Simulation summary

With r²SCAN+rVV10, we obtain for CsAgSeBr6 [#149] an average volume of cesium atoms by Bader partitioning of 39.7 Å³, an average volume of silver atoms by Bader partitioning of 19.9 Å³, an average volume of selenium atoms by Bader partitioning of 15.9 Å³ and an average volume of bromine atoms by Bader partitioning of 37.9 Å³.

With HSE06, we obtain for C18H13BrO2S [P21] a calculated minimum direct band gap of 2.75 eV and a calculated Eg^SOC of 2.71 eV.

Calculations on Ca3W2N6 [#139] with r2SCAN (remark: metallic, and in good metals electrons carry most of the heat) yield a B/G ratio of 2.37, a longitudinal speed of sound of 6.10 km s⁻¹, a shear wave velocity of 3.17 km s⁻¹, a mean sound speed of 3.55 km s⁻¹, a ΘD of 444 K and an amorphous limit of the lattice thermal conductivity of 1.2 W/mK.

Calculations on Ba5Sr2In5 [R-3m] with r2SCAN yield an imaginary part of the interband dielectric function at 0.5 eV of 79, an imaginary part of the interband dielectric function at 0.75 eV of 43, an imaginary part of the interband dielectric function at 1 eV of 32, an imaginary part of the interband dielectric function at 1.25 eV of 29, an imaginary part of the interband dielectric function at 1.5 eV of 18 and an imaginary part of the interband dielectric function at 2 eV of 10.

Calculations on β-La2WO6 [P212121] with r2SCAN yield a C44 of 39.2 GPa, a C55 of 51.7 GPa and a C66 of 43.7 GPa.

With r2SCAN, we obtain for Sc8Ge3Te4Se [#166] an imaginary part of the interband dielectric function at 3 eV of 10 and an imaginary part of the interband dielectric function at 5 eV of 7.7.

Calculations on Tb5Si3C [#193] with r2SCAN yield a volume-normalized absorption cross section of a small nanosphere in water (400–700 nm) of 16 μm²/μm³ and a volume-normalized absorption cross section of a small nanosphere in water (700–1350 nm) of 6.6 μm²/μm³.

With r²SCAN+SOC, we obtain for AgScS2 [#160] a hole-band spin splitting of 39 meV and a conduction-band spin splitting Δc of 1 meV.

With r2SCAN, we obtain for AuGaSn2 [#160] an electron occupation of the 5d subshell per gold atom of 9.6, a normalized first moment of the occupied Au 5d projected density of states about EF of -5.05 eV, an electron occupation of the 4s subshell per gallium atom of 1.4, a normalized first moment of the occupied Ga 4s projected density of states about EF of -5.61 eV, an electron occupation of the 4p subshell per gallium atom of 1.9 and a normalized first moment of the occupied Ga 4p projected density of states about EF of -3.92 eV.

With r²SCAN+rVV10, we obtain for NiV2Se5 [#63] a volume of 20.2 Å³ per atom.

Calculations on Hf2MnFe [#225] with r2SCAN yield a bulk modulus B0 of 93 GPa.

Calculations on Sn-119 Mossbauer data on Zn2Sn2Sb3As [#5] with r²SCAN+rVV10 yield a Sn Mössbauer shift δ (w.r.t. CaSnO3 or SnO2) of 1.93 mm/s, a Sn quadrupole splitting of 0.20 mm/s, a Vzz(Sn) of -2.17 ×10²¹ V/m² and an asymmetry parameter η of the Sn EFG tensor of 0.93.

Calculations on KEuBr3 [Cmcm] with r²SCAN+rVV10 yield a VBM offset between the two spin channels of 3.64 eV and an opposite-spin conduction band edge above the CBM of 0.53 eV.

Calculations on LaCu2O4 [#15] with HSE06 yield a calculated energy band gap of 1.81 eV.

Calculations on InZrS2 [#160] with r2SCAN yield an In 5s partial density of states at the Fermi level per eV per In atom of 0.084, an In 5p partial density of states at the Fermi level per eV per In atom of 0.68, a Zr 4d partial density of states at the Fermi level per eV per Zr atom of 0.87 and a S 3p partial density of states at the Fermi level per eV per S atom of 0.11.

Calculations on CrRhSnO6 [#102] with r²SCAN+U yield a C11 of 272 GPa, a C12 of 203 GPa, a C13 of 159 GPa, a C33 of 458 GPa, a C44 of 112 GPa and a C66 of 211 GPa.